Compound & Space group & System & Functional & Remark & Result \\
\hline
β-silicon nitride & - & Fe on the Si site (Fe$_\text{Si}$), charge -1, 5 unpaired electrons, no free-carrier scattering, 1e20 defects/cm³, averaged over directions & PBEsol (partly with r2SCAN force constants) + T-matrix and Boltzmann transport & the same calculation in r2SCAN missed its lab check on dopants that give free carriers; the defect's scattering is probably a little low; leaves out scattering by the defect's spin or reorientation; this method makes the pure crystal's conductivity far too high & lattice thermal conductivity at 200 K 112 W/(m K); lattice thermal conductivity at 400 K 61.1 W/(m K); lattice thermal conductivity at 600 K 43.2 W/(m K) \\
gas-phase ligand-exchange reaction RhCl3 + Si2H6 → RhHCl2 + SiH3SiH2Cl & - & - & r2SCAN-D4//ωB97X-D3(BJ) & not checked against measurements; a ground state's spin is unsure & reaction enthalpy at 298 K -107.5 kJ/mol \\
the gas-phase dissociation CF3C≡CF⁻ → CF3 + C2F⁻ & - & parent molecule: tetrafluoropropyne & ωB97M-V//ωB97X-D3(BJ) & not checked against measurements & dissociation energy at 0 K 3.02 eV \\
the reaction WO2F2* → WOF2* + O* on Si-terminated tetragonal WSi2(112) & - & - & harmonic transition-state theory on r2SCAN+rVV10//rev-vdW-DF2 & the same calculation in rev-vdW-DF2 missed its lab check on barriers & log10 of the forward rate constant in s⁻¹ (200 °C) -1.3; log10 of the forward rate constant in s⁻¹ (300 °C) 1.1; log10 of the forward rate constant in s⁻¹ (400 °C) 2.8; log10 of the reaction probability per collision from the gas (300 °C) 0.0 \\
amorphous Ga-Zn oxide (Ga:Zn = 1:5) & - & Zn atom (bonded to 4 O and 1 H; to 4 O without the defect; 1.96 Å from the defect) at interstitial H (charge -1; as H on metal; nearest metals Ga at 1.6 Å, Zn at 2.0 Å, Zn at 2.8 Å, Zn at 2.9 Å and Zn at 3.1 Å) & r2SCAN & such values missed their lab check; a learned potential made the glass; usually not the lowest form at this charge; includes a lasting rearrangement of the glass & quadrupole coupling C_Q of ⁶⁷Zn 19.7 MHz; field-gradient asymmetry η 0.86 \\
InGaZnO$_{4}$ (amorphous, quench rate = 3 K/ps) & - & O atom (of a hydroxyl; neighbours Zn at 2.02 Å (which has 4 O), Ga at 2.16 Å (5 O), In at 2.32 Å (6 O); H at 0.991 Å; 0.99 Å from the defect) at interstitial H (charge +1; as a hydroxyl; nearest metals Zn at 2.4 Å, Zn at 2.5 Å, In at 2.6 Å, Ga at 2.9 Å and In at 3.0 Å) & r2SCAN with a full core hole & such values missed their lab check; a learned potential made the glass; includes a lasting rearrangement of the glass & shift of the onset of the O K-edge absorption (relative to the same atom without the defect) 1.61 eV; shift of the centroid of the O K-edge absorption (relative to the same atom without the defect) 0.86 eV \\
InP (indium phosphide) & - & Pt on the In site (Pt$_\text{In}$) & DD-RSH-CAM & - & distance from the Pt atom to its nearest neighbour, P (charge +1) 2.31 Å; displacement of the Pt atom from the lattice site (charge +1) 0.18 Å; distance from the Pt atom to its nearest neighbour, P (charge 0) 2.34 Å; displacement of the Pt atom from the lattice site (charge 0) 0.11 Å; distance from the Pt atom to its nearest neighbour, P (charge -1) 2.31 Å; displacement of the Pt atom from the lattice site (charge -1) 0.02 Å \\
Rh & Fm-3m & free-standing 1.1 nm thick (111) film, 5 atomic layers, with 8 N atoms/nm² adsorbed in an ordered layer on the top face & PBEsol on rescaled r2SCAN geometries & functionals differ widely on its moments & largest atomic magnetic moment 0.00 μB \\
interstitial oxygen in an m-HfO$_{2}$(010) stack contacted on both sides by Mo(110) electrodes & - & 1.5 Å from the electrode's outer plane at interface 1, 9.4×10¹³ per cm² & PBEsol & one site in one model; only its sign was checked against measurements & shift of the electron barrier (positive if the effective work function rises) 0.04 eV \\
Si (silicon) & - & O at a substitutional site (O$_\text{Si}$) & r2SCAN & - & distance from the O atom to its nearest neighbour, Si (charge -1) 1.69 Å; displacement of the O atom from the lattice site (charge -1) 1.22 Å \\
Ge(100)-(2×1):H with one H per dimer atom & - & reaction Ge-H* + SiH3Cl → Ge-Cl* + SiH4, 1.28 nm² cell, gas at 10 Pa & transition-state theory on ωB97M-V//r2SCAN+rVV10 & r2SCAN+rVV10 missed its lab check on sticking probabilities; a lower path may exist & log10 of the net rate per site in s⁻¹, ignoring competing reactions (150 °C) -15.2; log10 of the net rate per site in s⁻¹, ignoring competing reactions (250 °C) -12.0; log10 of the net rate per site in s⁻¹, ignoring competing reactions (350 °C) -9.7; log10 of the net rate per site in s⁻¹, ignoring competing reactions (450 °C) -8.1 \\
gaseous Nb(NtBu)Br⁻ & - & quartet, anion of: bromo(tert-butylimido)niobium & B2GP-PLYP-D3(BJ)//ωB97X-D3(BJ) & the doublet is spin-contaminated, so the true gap may differ much & electronic energy of the doublet relative to the quartet 0.17 eV \\